{"formula": "Nb5N6", "sg": "No. 193", "case": "dilute Te impurity", "xc": "DFT-r2SCAN", "remark": "it replaces Nb", "solution enthalpy at the solid solubility limit [eV]": 5.39, "volume change [Å³ per solute atom]": 5.9}
{"formula": "V2IrB2", "sg": "No. 58", "case": "dilute Al impurity", "xc": "DFT-r2SCAN", "remark": "it replaces Ir", "solution enthalpy at the solid solubility limit [eV]": 1.50, "volume change [Å³ per solute atom]": -0.9}